{"formula": "Mg2BeZnS4", "sg": "R3m, No. 160", "xc": "r²SCAN", "hole eff. mass (directional harmonic avg.) [m_0]": 0.669}
{"formula": "Ba2SrPbSe4", "sg": "P2/m, No. 10", "xc": "r²SCAN", "remark": "doubtful", "hole eff. mass (directional harmonic avg.) [m_0]": 0.650}